Simulation summary

1. Y5Ir4Ni in P4/mmm: r²SCAN+rVV10 cell volume per atom 19.6 A^3/atom
2. GaAl4P4As in Imm2: HSE06 cell volume per atom 20.9 A^3/atom
3. Ba2Ca3Ag2 in C2/m: PBEsol cell volume per atom 36.2 A^3/atom
4. Mg2SeTe in P3m1: HSE06 cell volume per atom 29.9 A^3/atom
5. half-Heusler ZrNiGe: PBEsol cell volume per atom 16.4 A^3/atom
6. Hf2CoGe2 in P4/mbm: r2SCAN cell volume per atom 16.3 A^3/atom
7. Mo2S2SeTe in Pm: MACE-MPA-0+D3(BJ) (machine-learned potential) cell volume per atom 20.1 A^3/atom
8. Mg3ZnCd2S3Se3 in Cm: PBEsol cell volume per atom 24.4 A^3/atom
9. YNiGeSi in Cmcm: r2SCAN cell volume per atom 16.8 A^3/atom
10. La2PtN2 in I4/mmm: r2SCAN cell volume per atom 17.9 A^3/atom
11. TaNb2Mo4W4 in C2/m: MACE-MPA-0 (machine-learned potential) cell volume per atom 16.5 A^3/atom
12. In3P2Sb in Cmc21: HSE06 cell volume per atom 28.5 A^3/atom
13. ZrTi3Mn2 in P4/mmm: r2SCAN cell volume per atom 15.4 A^3/atom
14. Ta3Mo5 in Im-3m: r2SCAN cell volume per atom 16.4 A^3/atom
15. Ta3NbCo8Al4 in Pm-3m: MACE-MPA-0 (machine-learned potential) cell volume per atom 12.9 A^3/atom
16. Ir2SbAsS2 in P21: HSE06 cell volume per atom 17.3 A^3/atom
17. LuCuZnAs2 in P3m1: PBEsol cell volume per atom 18.4 A^3/atom
18. CoNi2Se4 in C2/m: r2SCAN cell volume per atom 16.3 A^3/atom
19. SrPF in Cmcm: PBEsol (remark: doubtful: it relaxed to a cell whose proportions differ from the given one's by over 8%) cell volume per atom 18.6 A^3/atom
20. Ti2TaAl3 in Cmmm: PBEsol cell volume per atom 15.9 A^3/atom
21. RbInSbH in R3m: PET-OMat-S (machine-learned potential) cell volume per atom 31.7 A^3/atom
22. La2P2SeS in Pnma: PET-OMAD-S+D3(BJ) (machine-learned potential) cell volume per atom 22.6 A^3/atom
23. La2Sb4O8BrCl in I4/mmm: PBEsol cell volume per atom 16.5 A^3/atom
24. Ge3Si in I-42d: MACE-MPA-0 (machine-learned potential) cell volume per atom 22.5 A^3/atom